Simulation summary

crystal  space group  system  theory  bulk modulus [GPa]
LiMo3Se3Br  P-1  without spin polarization  r2SCAN  51
monoclinic NaOH  P21/m  -  r2SCAN  19